Simulation summary

crystal & symmetry & case & functional & result \\
\hline
Zr2NbN3 & P-3m1 & +2% biaxial strain in the (0001) plane & DFT-PBEsol & density of states within about 0.2 eV of the Fermi energy 0.371 states/eV per atom; avg. in-plane stress (+ = tension) 8.738 GPa \\
ordered PtGe₀.₂₅Si₀.₇₅ & Pm & - & DFT-PBE & cell volume per atom 15.8 A^3/atom \\
ZnRh2O4 & Fd-3m & - & DFT-PBE & me* 0.51 m0 \\
ZnCl₂ (zinc chloride) & - & 2D slab, -2% biaxial strain in its plane & r2SCAN+D3(BJ) & E_vac − E_CBM 2.70 eV \\
ordered MgS₀.₅Te₀.₅ & P4/mmm & at 8 GPa & GLLB-SC & calculated VBM–CBM gap 2.65 eV \\
rutile SnO2 & P42/mnm & +3% biaxial strain in the (001) plane & MS2 & total energy per atom referenced to zero strain 19.31 meV/atom; avg. in-plane stress (+ = tension) 8.357 GPa \\
Cd₃Be₃SSe₅ & P3m1 & - & MACE-MPA-0+D3(BJ) (machine-learned potential) & E_f -0.60 eV/atom \\
Ti₂NbVN₄ & R3m & -1.5% biaxial strain in the (10-10) plane & DFT-PBEsol & a-axis length 2.994 Å; cell parameter along the c axis 28.89 Å; ρ 6.656 g cm⁻³; mean distance to the closest neighbouring atom 2.070 Å; shortest bond length from N to its first coordination sphere 2.033 Å; largest N–ligand distance in the first coordination shell 2.175 Å \\